DFT results

| Compound | Case | Method | Remark | Result |
|---|---|---|---|---|
| amorphous indium gallium oxide with an atomic In:Ga ratio of 3:1 | O atom (of a hydroxyl; neighbours In at 2.12 Å (which has 5 O), In at 2.23 Å (6 O), In at 2.25 Å (6 O); H at 0.984 Å; 0.98 Å from the defect) at interstitial H (charge -1; as a hydroxyl; nearest metals In at 2.6 Å, In at 2.6 Å, In at 2.6 Å, In at 2.8 Å and In at 3.1 Å) | HSE06 ΔSCF on r2SCAN geometries | a learned potential made the glass; it may ionize in a larger cell; metals trap two of the electrons, and in HSE06 such forms are almost never as stable as charge +1; includes a lasting rearrangement of the glass; without the cell's charged background, about 0.2 eV higher per unit of positive charge | core-level O 1s binding-energy shift (relative to its element's mean in the defect-free film) 1.19 eV |
| β-Si3N4(0001) (6.0 NH2/nm², 6.0 NH/nm²) | O atom (in C12H27HfO3; bonded to C and Hf; accepting an H bond from N; one of 3 alike) of the adsorbed product of the step N-H* + Hf(OtBu)4 → N-Hf(OtBu)3* + tBuOH, coverage 0.67 × 10¹⁴ cm⁻² | r2SCAN+rVV10 | the product may have lower forms | bond length O-C 1.42 Å; bond length O-Hf 1.98 Å; hydrogen-bond length from H to its acceptor (accepted from N) 1.99 Å; height above the adsorbate-free surface's top heavy atom 2.2 Å |
| hydroxylated m-ZrO2(-111) with 4.5 bridging OH/nm² | reaction O-H* + MoO2Cl2 → O-MoO2Cl* + HCl, 1.33 nm² surface unit cell, gas-phase pressure of 10 Pa | transition-state theory on HSE06-D3(BJ)//r2SCAN+rVV10 | r2SCAN+rVV10 missed its lab check on sticking probabilities; a higher saddle may lie on the way; includes a rearrangement of the surface; the saddle covers only part of the step | Arrhenius activation energy of the reaction from the adsorbed state (250 °C) 0.56 eV; log10 of the rate constant of the reaction from the adsorbed state in s⁻¹ (250 °C) 7.0 |
| wurtzite-type GaN with gadolinium substituted on 25% of the cation sites | no applied stress, one quasirandom Ga36Gd12N48 supercell, single-domain homogeneous reversal by way of the h-BN-type structure | LDA | - | spontaneous polarization (half the charge switched along c) 115.8 μC/cm² |
| fully CH3-passivated Si(111) (one group on each first-layer atom) | band of the antisymmetric deformation of CH3 bonded to Si (18 modes per cell), computational cell 1.2 nm² in area | rev-vdW-DF2 | - | harmonic wavenumber (intensity-weighted mean) 1404 cm-1 |
| MgO | As interstitial, charge state +3, free-carrier scattering neglected, defect concentration 1 × 10²⁰ cm⁻³ | PBEsol (partly with r2SCAN force constants) + T-matrix and Boltzmann transport | the same calculation in r2SCAN missed its lab check on dopants that give free carriers; the defect's scattering is probably a little low | mean phonon-defect scattering rate from the force-constant change alone (2 THz) 42 ns⁻¹; mean phonon-defect scattering rate from the force-constant change alone (3 THz) 240 ns⁻¹; mean phonon-defect scattering rate from the force-constant change alone (4 THz) 350 ns⁻¹; mean phonon-defect scattering rate from the force-constant change alone (6 THz) 320 ns⁻¹; mean phonon-defect scattering rate from the force-constant change alone (8 THz) 290 ns⁻¹; mean phonon-defect scattering rate from the force-constant change alone (12 THz) 380 ns⁻¹ |
| nickel (111) surface with adsorbed NO | slab area 0.85 × 10⁻¹⁴ cm² per cell | optB88-vdW//rev-vdW-DF2 | not checked against measurements | mean adsorption energy per adsorbate (negative if bound) (1.2 per nm²) -2.60 eV; mean adsorption energy per adsorbate (negative if bound) (4.7 per nm²) -2.59 eV; mean adsorption energy per adsorbate (negative if bound) (7.1 per nm²) -2.56 eV; mean adsorption energy per adsorbate (negative if bound) (9.4 per nm²) -2.53 eV; mean adsorption energy per adsorbate (negative if bound) (11.8 per nm²) -2.31 eV; mean adsorption energy per adsorbate (negative if bound) (13.0 per nm²) -2.18 eV |
| amorphous gallium zinc oxide with an atomic Ga:Zn ratio of 1:5 | Zn atom (bonded to 4 O; 3.53 Å from the defect) at an O vacancy holding one H (charge -1; as H on metal; the missing O was bonded to 4 Zn; nearest metals Zn at 1.7 Å, Zn at 2.1 Å, Zn at 2.2 Å, Zn at 2.7 Å and Ga at 3.1 Å) | LAK on r2SCAN geometries | such values missed their lab check; a learned potential made the glass; it may ionize in a larger cell; metals trap two of the electrons, and in HSE06 such forms are almost never as stable as charge +1 | quadrupole coupling C_Q of ⁶⁷Zn -21.3 MHz |